Simulation summary

a-HfO2 with a surface OH coverage of 6.7 per nm², reaction O-H* + SnCl4 → O-SnCl3* + HCl, 1.19 nm² supercell, gas pressure 10 Pa by transition-state theory on HSE06-D3(BJ)//r2SCAN+rVV10 (remark: r2SCAN+rVV10 missed its lab check on sticking probabilities; a lower path may exist; one patch of a glass that a learned potential made; the saddle may be that of another motion) → E_a(from adsorbed state, 250 °C) in the Arrhenius rate law 1.48 eV, log10(k/s⁻¹) from the adsorbed state at 250 °C -0.6, log10 of the back-reaction rate constant in s⁻¹ at 250 °C 12.6, log10 of the probability of reaction per gas-surface collision at 250 °C 0.0
a-SiO2 with a surface OH coverage of 4.1 per nm², reaction O-H* + HfCl4 → O-HfCl3* + HCl at a full inhibitor layer of trimethoxy(phenyl)silane (bound by SiPh(OMe)3 + H* → SiC8H11O2* + CH4O; 2.1 per nm²), 1.45 nm² supercell, gas pressure 10 Pa by transition-state theory on HSE06-D3(BJ)//r2SCAN+rVV10 (remark: not checked against measurements; one patch of a glass that a learned potential made; the slab has a lower form; with estimated vibrations) → E_a(from adsorbed state, 250 °C) in the Arrhenius rate law 0.72 eV, log10(k/s⁻¹) from the adsorbed state at 250 °C 6.2, log10 of the back-reaction rate constant in s⁻¹ at 250 °C 10.5, log10 of the probability of reaction per gas-surface collision at 250 °C 0.0
wz-CoO(0001) with 5.7 bridging OH nm⁻², as a model of the native oxide on cobalt, reaction O-H* + HfCl4 → O-HfCl3* + HCl at a full inhibitor layer of acetylacetone (enol) (bound by Hacac + OH* → C5H7O2* + H2O; 2.8 per nm²), 1.40 nm² supercell, gas pressure 10 Pa by transition-state theory on r2SCAN+rVV10 (remark: not checked against measurements; from a constrained structure, not a true saddle; the products lie above the transition state; with estimated vibrations) → E_a(from adsorbed state, 250 °C) in the Arrhenius rate law 0.81 eV, log10 of the attempt frequency for reaction from the adsorbed state in s⁻¹ at 250 °C 13.1, log10(k/s⁻¹) from the adsorbed state at 250 °C 5.3, log10 of the probability of reaction per gas-surface collision at 250 °C 0.0
bare Ru(0001), reaction Ru(EtCp)2 → C14H17Ru* + H* (by C-H scission; Ru(EtCp)2 = bis(ethylcyclopentadienyl)ruthenium) at a full inhibitor layer of butylphosphonic acid (bound by BuPO3H2 → PC4H10O3* + ½ H2; 5.7 per nm²), less one molecule per cell,, 1.57 nm² cell, gas at 10 Pa by transition-state theory on optB88-vdW//r2SCAN+rVV10 (remark: not checked against measurements; the reference layer relaxed to a lower form; with estimated vibrations) → E_a(from adsorbed state, 250 °C) in the Arrhenius rate law 1.89 eV, log10(k/s⁻¹) from the adsorbed state at 250 °C -5.3, log10 of the back-reaction rate constant in s⁻¹ at 250 °C 13.0, log10 of the probability of reaction per gas-surface collision at 250 °C -15.8
amorphous Si3N4 with 4.3×10¹⁴ cm⁻² NH2 and 4.3×10¹⁴ cm⁻² NH, reaction N-H* + Ru(tmm)(CO)3 → N-Ru(CO)3(tmm·H)* (Ru(tmm)(CO)3 = tricarbonyl(trimethylenemethane)ruthenium) at a full inhibitor layer of HCOOH (bound by HCOOH + NH2* → CHO2* + NH3; 4.3 per nm²), 1.16 nm² supercell, gas pressure 10 Pa by transition-state theory on r2SCAN+rVV10 (remark: not checked against measurements; from a constrained structure, not a true saddle; its edge-sharing tetrahedra may be unusually reactive; one patch of a glass that a learned potential made; the slab has a lower form; the true top may be higher; with estimated vibrations) → E_a(from adsorbed state, 250 °C) in the Arrhenius rate law 1.42 eV, log10 of the attempt frequency for reaction from the adsorbed state in s⁻¹ at 250 °C 13.2, log10(k/s⁻¹) from the adsorbed state at 250 °C -0.5, log10 of the back-reaction rate constant in s⁻¹ at 250 °C 3.5, log10 of the gross forward rate per site in s⁻¹ at 250 °C, not corrected for the reverse reaction -9.0
pristine TiN(100), reaction [C2H6N]* + Ru(EtCp)(dmpd) → dmpd* + [C2H6N]Ru(EtCp) (Ru(EtCp)(dmpd) = (2,4-dimethylpentadienyl)(ethylcyclopentadienyl)ruthenium) at a full inhibitor layer of bis(dimethylamino)dimethylsilane (bound by SiMe2(NMe2)2 → SiC4H12N* + C2H6N*; 1.1 per nm²), 1.78 nm² supercell, gas pressure 10 Pa by transition-state theory on optB88-vdW//r2SCAN+rVV10 (remark: not checked against measurements; a higher saddle may lie on the way; a structure isn't fully relaxed; an upper limit; from a constrained structure, not a true saddle; its electronic state is in doubt; the true top may be higher; with estimated vibrations) → E_a(from adsorbed state, 250 °C) in the Arrhenius rate law 3.77 eV, log10(k/s⁻¹) from the adsorbed state at 250 °C -22.8
bare W(110) slab, reaction Mo(NtBu)2(NMe2)2 → Mo(NtBu)2(NMe2)* + NMe2* (Mo(NtBu)2(NMe2)2 = bis(tert-butylimido)bis(dimethylamido)molybdenum) at a full inhibitor layer of aniline (bound by aniline → C6H6N* + ½ H2; 2.0 per nm²), less one molecule per cell,, 1.48 nm² supercell, gas pressure 10 Pa by transition-state theory on optB88-vdW//r2SCAN+rVV10 (remark: not checked against measurements; with estimated vibrations) → E_a(from adsorbed state, 250 °C) in the Arrhenius rate law 0.48 eV, log10(k/s⁻¹) from the adsorbed state at 250 °C 8.5, log10 of the back-reaction rate constant in s⁻¹ at 250 °C 3.3, log10 of the probability of reaction per gas-surface collision at 250 °C 0.0
a-Al2O3 with a surface OH coverage of 7.2 per nm², reaction [C5H9O2]* + Mo(CO)6 → [C5H9O2]Mo(CO)5* + CO at a full inhibitor layer of pivalic acid (bound by tBuCOOH + OH* → C5H9O2* + H2O; 3.6 per nm²), 1.11 nm² supercell, gas pressure 10 Pa by transition-state theory on r2SCAN+rVV10 (remark: not checked against measurements; one patch of a glass that a learned potential made; the slab has a lower form; with estimated vibrations) → E_a(from adsorbed state, 250 °C) in the Arrhenius rate law 1.83 eV, log10 of the attempt frequency for reaction from the adsorbed state in s⁻¹ at 250 °C 12.3, log10(k/s⁻¹) from the adsorbed state at 250 °C -5.4, log10 of the back-reaction rate constant in s⁻¹ at 250 °C 8.6, log10 of the probability of reaction per gas-surface collision at 250 °C -19.3